Calculated properties

[HSE06 hybrid DFT] Cu2CdGeSe3S in Cm, No. 8: theoretical minimum direct band gap = 1.08 eV, theoretical band gap including spin-orbit coupling = 1.03 eV, volumetric mass density = 5.36 g/cc, energy relative to the most stable decomposition products = 3 meV atom⁻¹
[r²SCAN+U] CaNi2Fe(PO4)3 in Imma, No. 74: theoretical minimum direct band gap = 2.40 eV
[r2SCAN meta-GGA] Pd5InP in P4/mmm, No. 123: E_f = -0.6 eV per atom
[r²SCAN+rVV10] Mg3Ga2Se6 in C2, No. 5: mean atomic volume = 26 Å3/atom
[r2SCAN meta-GGA] BaGe3 in P63/mmc: total magnetic moment per atom = 0.0 μ_B/atom
[r²SCAN, against HSE06's band edges] Ag2CuPS4 in I-4, No. 82, interstitial Na (Na_i): donor level below the CBM = 0.46 eV, acceptor ionization energy = 1.87 eV, deepest defect transition level, from the nearer of the VBM and CBM = 0.46 eV
[the Wannier-Mott model (on r²SCAN's masses and permittivity)] KGe3AsP2 in Pmc2_1, No. 26 (remark: by the Wannier-Mott model): theoretical exciton binding energy E_b accounted for in the optical band gap = 0.07 eV
[r2SCAN meta-GGA] Sc2Co3Ir in P6_3/mmc, No. 194, (10-11)-oriented surface: surface energy γ = 2.2 J/m2
[r2SCAN meta-GGA] ScW2 in Fd-3m, No. 227, (100)-oriented surface: surface energy γ = 2.6 J/m2
[r²SCAN+rVV10] AgBiOSe in P4/nmm, No. 129: total magnetic moment per atom = 0.0 μ_B/atom
[r²SCAN+rVV10] GaAlO2 in R-3m, No. 166, (01-15)-oriented surface: surface energy γ = 1.6 J/m2
[the study of a defect (r²SCAN+rVV10, against HSE06's band edges)] matlockite-type SrClF in P4/nmm, interstitial H: defect formation energy at mid-gap under the most favorable growth conditions = 2.53 eV